First-principles data

formula & system & functional & remark & dissociation energy for release of a free Cl atom, defect charge q = +1 in both initial and final states [eV] \\
\hline
an O vacancy with added Cl near the interface of amorphous SiO2 on amorphous InGaZnO4 & 1.6 Å into the amorphous SiO2 from interface 1 & HISS & one site in one model; a nearby site is lower; a lower state of another sort isn't counted; includes a wider rearrangement of the stack; not checked against measurements & 6.18 \\